Computed values

theta-Al2O3 [C2/m, #12], Mg-on-Al substitution next to a Mg-on-Al substitution (Mg_Al–Mg_Al), charge +1, spin 3/2, on the Al site with 4 O at a mean 1.77 Å and the Al site with 6 O at a mean 1.93 Å, about C1 symmetry, nucleus: O with 2 Al at 1.82 to 1.92 Å and 1 Mg at 1.93 Å, 2.97 Å from the atom with the most spin | PBEsol on HSE06 geometries | isotropic ¹⁷O hyperfine constant A_iso: -10.8 MHz | ¹⁷O anisotropic hfi parameter (A∥ − a)/2: -24.9 MHz | ¹⁷O quadrupole coupling constant: -6.36 MHz | Voronoi spin population of the atom: 0.478 electrons
monoclinic HfO2 [P21/c, #14], Si-on-Hf substitution next to a Sc-on-Hf substitution (Si_Hf–Sc_Hf), charge -2, spin 1/2, about C1 symmetry, nucleus: O with 1 Si at 1.68 Å, 1 Hf at 2.09 Å and 1 Sc at 2.15 Å, 1.68 Å from the atom with the most spin | DD-PBE0 on HSE06 geometries | isotropic ¹⁷O hyperfine constant A_iso: -33.0 MHz | ¹⁷O anisotropic hfi parameter (A∥ − a)/2: -8.59 MHz | ¹⁷O quadrupole coupling constant: -2.52 MHz | Voronoi spin population of the atom: 0.050 electrons